According to PET-MAD-S 1.6 (machine-learned potential), triclinic Y2Pd3Pt3Si in P1 (remark: doubtful: the cell and its end members may not have kept one structure) has an energy of mixing from Y2Pt6Si and Y2Pd6Si in the R-3m structure of -19.44 meV/atom.
At the MEAM (force field) level, tetragonal NiCu8 in I4/mmm shows an elastic constant C44 of 86.41 GPa, a Poisson's ratio (Hill average) of 0.332, a longitudinal speed of sound in a polycrystal of 4.974 km/s, a transverse speed of sound in a polycrystal of 2.493 km/s and an elastic Debye temperature of 366.7 K.